Calculated properties

SnGe5Te6 [No. 6], neutral vacancy on the Te sublattice (site 1 of 4), 24-atom supercell, referenced to the pure elements / HSE06 hybrid DFT (remark: doubtful: it includes the strain energy of another functional's geometry) / defect formation enthalpy ΔH_f 1.92 eV
Ge5Si [C2], neutral Ge vacancy (site 2 of 6), 48-atom cell, Si-rich / PET-OMat-S (machine-learned potential) / defect formation enthalpy ΔH_f 2.43 eV
MgCd3S3Te [Cm], neutral Cd vacancy (site 4 of 6), 32-atom cell, from the pure elements / DFT (PBEsol) / defect formation enthalpy ΔH_f 2.27 eV
Zr2PdCu3In2 [No. 115], neutral Zr-on-In antisite, 32-atom supercell, referenced to the pure elements / N12 (remark: doubtful: it includes the strain energy of another functional's geometry) / defect formation enthalpy ΔH_f 1.35 eV
Zr4AuGa [P4/mcc], neutral Zr vacancy, 24-atom cell, from the pure elements / r²SCAN+D3(BJ)-ATM (remark: doubtful: it includes the strain energy of another functional's geometry) / defect formation enthalpy ΔH_f 3.14 eV
Ca2TiO4 [No. 70], neutral Ti-on-Ca antisite, 28-atom supercell, referenced to the pure elements / MACE-MPA-0 (machine-learned potential) / defect formation enthalpy ΔH_f 2.05 eV
W3CrCN3 [P3m1], neutral N interstitial, 32-atom cell, from the pure elements / r²SCAN+rVV10 / defect formation enthalpy ΔH_f 3.20 eV
SrPd2Au4 [No. 139], neutral vacancy on the Sr sublattice, 28-atom supercell, referenced to the pure elements / PET-OMAD-S (machine-learned potential) / defect formation enthalpy ΔH_f 3.60 eV
MgPtAl5 [No. 123], neutral Mg-on-Pt antisite, 28-atom supercell, referenced to the pure elements / PET-MAD-S 1.6 (machine-learned potential) / defect formation enthalpy ΔH_f 4.67 eV
Sr2MgIr3Sb4 [No. 115], neutral vacancy on the Sb sublattice (site 1 of 3), 30-atom supercell, referenced to the pure elements / rev-vdW-DF2 (remark: doubtful: it includes the strain energy of another functional's geometry) / defect formation enthalpy ΔH_f 1.89 eV
Sb2SeTe2, neutral Te-on-Sb antisite (next to 2 Se and 4 Te) in a sheet, 20-atom supercell, referenced to the pure elements / LAK (remark: doubtful: it includes the strain energy of another functional's geometry) / defect formation enthalpy ΔH_f 1.10 eV
Sr3Si5 [No. 157], neutral H interstitial defect, 24-atom supercell, referenced to the pure elements / DFT-LDA (remark: doubtful: it includes the strain energy of another functional's geometry) / defect formation enthalpy ΔH_f -0.17 eV